Calculated properties

orthorhombic silver orthovanadate (#31); r2SCAN shifted to the HSE06 gap; refractive index na at 589 nm 2.32; refractive index for 589 nm light polarised parallel to the b-axis 2.33; n (E ∥ c, λ = 589 nm) 2.30
TmY2N3 (P-3m1); r2SCAN shifted to the HSE06 gap (remark: 4f levels left out); calculated E_onset − Eg 0.50 eV; optical absorption edge at 10 μm⁻¹ (direct transitions only) 1.67 eV; direct absorption coefficient at 589 nm 18 per μm; ideal solar conversion efficiency of a 0.5 micron thick PV cell without phonon-assisted absorption 18.8 %
monoclinic Sc3MgIn2 (#12); DFT (r2SCAN); Sc 3d orbital occupancy per atom 2.0; occupied Sc 3d band center relative to the Fermi level -1.38 eV; In 5s orbital occupancy per atom 1.3; occupied In 5s band center relative to the Fermi level -6.03 eV; In 5p orbital occupancy per atom 2.8; occupied In 5p band center relative to the Fermi level -2.32 eV
rhombohedral Y3Cu8In (#160); DFT (r2SCAN); real part of the dielectric constant at a wavelength of 633 nm -4.5; imaginary relative permittivity (2nk) at 633 nm 18
Tb(IO3)3 (P21/c); hybrid DFT (HSE06) (remark: 4f levels left out); calculated VBM–CBM gap 5.01 eV
orthorhombic RbMnPaS3 (#63); r2SCAN+rVV10; occupied Pa 5f band center relative to the Fermi level -1.35 eV; S 3p orbital occupancy per atom 4.7; occupied S 3p band center relative to the Fermi level -4.24 eV
monoclinic Li2P3 (#12); DFT (r2SCAN); energy separation ΔE to the next valence band 0.83 eV
hexagonal LaPd4Zn6 (#187); DFT (r2SCAN); La-5d N(EF) per eV per La atom 0.76; La-4f N(EF) per eV per La atom 0.074; Pd-4d N(EF) per eV per Pd atom 0.14; Zn-3d N(EF) per eV per Zn atom 0.007
La12Co6Zn (Im-3); DFT (r2SCAN); plasma frequency 1.94 eV; Fermi-surface rms average of vF 2.14 ×10⁵ m/s; ρλ 31.4 ×10⁻¹⁶ Ω m²; spin polarization of the current 1 %
monoclinic YSc3Ni2 (#12); DFT (r2SCAN); EFG tensor eigenvalue Vzz for Y 4.51 ×10²¹ V/m²; asymmetry parameter η of the Y EFG tensor 0.04
UReB4 (Pbam); DFT (r2SCAN); average Bader volume per U atom 16.6 Å³; average Bader volume per Re atom 14.0 Å³; average Bader volume per B atom 7.8 Å³
monoclinic Ti4Ge3Si (#11); DFT (r2SCAN); ε2^inter(3 eV) 11; ε2^inter(5 eV) 13